{"compound": "Hf4VC5", "system": "thin film exposing the (001) face, approximately 11 Å thick, {100} in cubic notation, with silicon replacing the outermost carbon", "method": "GGA-PBEsol", "calculated band-gap energy [eV]": 0.00}
{"compound": "Ba3Al2Sn2", "system": "(100) film, about 11 Å thick, with In for the outermost Al", "method": "HISS", "calculated band-gap energy [eV]": 0.00}